Calculations on trigonal NaSrYBr₆ (P3̄1c, #163) with r²SCAN+rVV10 shifted to the HSE06 gap yield a refractive index at 589 nm (across c) of 1.82 and a refractive index at 589 nm (along c) of 1.80. With r²SCAN shifted to the HSE06 gap, we obtain for rhombohedral Li₄BeN₂ (R3̄m, #166) a refractive index at 589 nm (across c) of 2.01 and a refractive index at 589 nm (along c) of 2.31. Calculations on monoclinic SnAs₂O₇ (P2₁/c, #14) with r²SCAN shifted to the HSE06 gap yield a refractive index at 589 nm (along b) of 1.75, a refractive index at 589 nm (nearly perpendicular to the ab plane) of 1.76 and a refractive index at 589 nm (at 4° from a) of 1.77. Calculations on monoclinic Li₂ZrGeSe₄ (P2/m, #10) with r²SCAN shifted to the HSE06 gap yield a refractive index at 589 nm (nearly perpendicular to the bc plane) of 3.12, a refractive index at 589 nm (along b) of 4.24 and a refractive index at 589 nm (at 3° from c) of 6.05. Calculations on orthorhombic NaB₃H₈ (Pmmn, #59) with r²SCAN+rVV10 shifted to the HSE06 gap yield a refractive index at 589 nm (along a) of 1.60, a refractive index at 589 nm (along b) of 1.68 and a refractive index at 589 nm (along c) of 1.67. With r²SCAN shifted to the HSE06 gap+SOC, we obtain for trigonal TlSb(SO₄)₂ (P3̄, #147) a refractive index at 589 nm (across c) of 1.87 and a refractive index at 589 nm (along c) of 1.90. Calculations on tetragonal LaPS₄ (I4₁/acd, #142) with r²SCAN+rVV10 shifted to the HSE06 gap yield a refractive index at 589 nm (across c) of 2.41 and a refractive index at 589 nm (along c) of 2.45. With r²SCAN shifted to the HSE06 gap+SOC, we obtain for monoclinic CsRb₂Pb₂Br₇ (C2/m, #12) a refractive index at 589 nm (at 6° from c) of 2.10, a refractive index at 589 nm (along b) of 2.24 and a refractive index at 589 nm (nearly perpendicular to the bc plane) of 2.25. Calculations on NaRuH2Cl8 (C2/m) with r²SCAN+rVV10 shifted to the HSE06 gap yield a refractive index at 589 nm (at 5° from c) of 2.56, a refractive index at 589 nm (nearly perpendicular to the bc plane) of 3.13 and a refractive index at 589 nm (along b) of 2.98. Calculations on orthorhombic Cs₂Te₂ (Pbam, #55) with r²SCAN+rVV10 shifted to the HSE06 gap yield a refractive index at 589 nm (along a) of 2.71, a refractive index at 589 nm (along b) of 3.11 and a refractive index at 589 nm (along c) of 2.18. Calculations on ZrF4 (P42/m) with r²SCAN shifted to the HSE06 gap yield a refractive index at 589 nm (across c) of 1.62 and a refractive index at 589 nm (along c) of 1.61. Measurements on ZrF4 (monoclinic, C2/c) find a refractive index of 1.59 (at 589 nm, single value). Calculations on tetragonal Ba₃GeO₅ (P4/ncc, #130) with r²SCAN shifted to the HSE06 gap yield a refractive index at 589 nm (across c) of 1.90 and a refractive index at 589 nm (along c) of 1.91. In the lab, Ba3GeO5 (tetragonal) shows a refractive index of 1.9 (at 589 nm, least principal value) and a refractive index of 1.91 (at 589 nm, greatest principal value). With r²SCAN+rVV10 shifted to the HSE06 gap, we obtain for orthorhombic RbGd₂Ag₃Te₅ (Cmcm, #63) a refractive index at 589 nm (along a) of 3.45, a refractive index at 589 nm (along b) of 3.43 and a refractive index at 589 nm (along c) of 3.81. With r²SCAN shifted to the HSE06 gap, we obtain for trigonal Mg₂CdO₃ (P3̄m1, #164) a refractive index at 589 nm (across c) of 1.91 and a refractive index at 589 nm (along c) of 1.98. With r²SCAN+rVV10 shifted to the HSE06 gap, we obtain for monoclinic C₇H₁₈N₂O₆ (P2₁, #4) a refractive index at 589 nm (at 9° from c) of 1.52, a refractive index at 589 nm (along b) of 1.54 and a refractive index at 589 nm (nearly perpendicular to the bc plane) of 1.59. Calculations on rhombohedral Sr₃Fe₂O₆ (R3̄c, #167) with r²SCAN+U shifted to the HSE06 gap yield a refractive index at 589 nm (across c) of 2.03 and a refractive index at 589 nm (along c) of 2.23.